Crystal, Case, Functional, Remark, Gibbs free energy of the product complex relative to the separated reactants at 25 °C [kJ mol⁻¹]
rupture of the Si–N linkage upon OH⁻ attack on Si(NH₂)F₂–NHSiH₃ (a molecular model of silicon nitride) in aqueous media, "1 M etchant, 3 more waters treated explicitly, associative channel", r2SCAN-D4/SMD//B3LYP-D4, this method missed its lab check, -64.7